With DFT-LDA, we obtain for the (001) facet of silicon-III (film thickness: 13.3 Å, termination: H) an electron affinity of 4.1 eV.
With SevenNet-l3i5 (machine-learned potential), we obtain for C6 Si1 Sn5 in P31m, #157 an energy of formation of 0.6 eV/atom.
Calculations on the (110) facet of Co2 Ir1 Ni1 in Pmmm, #47 (d_slab = 8.4 Å) with PW91 (remark: not the ground state) yield a work function of 4.9 eV.
With GGA-PBEsol, we obtain for a neutral Sn-on-Hg antisite defect in Hg1 N1 P1 Sn1 in P3m1, #156 (pure-element reservoirs, 36-atom supercell) (remark: doubtful: it includes the strain energy of another functional's geometry) a defect formation energy of -1.0 eV.